Simulation summary

compound & symmetry & method & result \\
\hline
cubic La4As3(111) surface & I-43d & r²SCAN+rVV10 & surface formation energy 1.2 J/m2 \\
monoclinic MgGaO(PO4) & C2/c & r2SCAN meta-GGA & net spin moment 0.0 Bohr magnetons per atom \\
Ag2HgSnTeSe3 & Cm & optB86b-vdW & V/N 29 Å³ per atom \\
hexagonal V3GaC2 & P63/mmc & DFT (PBEsol) & V/N 11 Å³ per atom \\
hexagonal Ni3Rh & P63/mmc & r2SCAN meta-GGA & maximum on-site magnetic moment 0.92 μ_B; magnetisation μ0M 0.87 T; modulus of the electron spin polarization P(EF) 81 %; energy of the lowest non-ferromagnetic order relative to the ferromagnetic state 63 meV per magnetic atom \\
hexagonal Nb3S4 & P63/m & r2SCAN meta-GGA & G 53 GPa; Young's modulus E 134 GPa \\
monoclinic K2LiBO3 & C2 & r2SCAN meta-GGA & formation energy from the elements -2.2 eV atom⁻¹ \\
rhombohedral TlY(BO3)2(01-12) surface & R-3 & r2SCAN meta-GGA & surface formation energy 1.0 J/m2 \\
Mg3ZnS4 & P-43m & r²SCAN+rVV10 & G 23 GPa; Young's modulus E 62 GPa \\
triclinic Ca5Y3Mn3Ti5O24 & P1 & r2SCAN meta-GGA & bulk modulus B0 172 GPa \\
monoclinic Zr2TiC2(010) surface & C2/m & r2SCAN meta-GGA & surface formation energy 2.3 J/m2 \\
orthorhombic Zr3S(010) surface & Cmcm & r2SCAN meta-GGA & E_vac − EF 3.6 eV \\